Calculated properties

DFT-r2SCAN gives Ti3O3N2 [Cmcm, orthorhombic] a frequency-pressure slope of the highest phonon mode of 4.9 cm-1/GPa, a mode Grüneisen parameter γ of the highest optical phonon of 1.27, a lowest mode Grüneisen constant from 50 cm-1 upwards of -2.0 and a K of 195 GPa.